Calculations on Ga5 La1 Pd1 (P4/mmm) with OFR2 yield a density of states within about 0.4 eV of the Fermi energy of 0.415 states/eV per atom.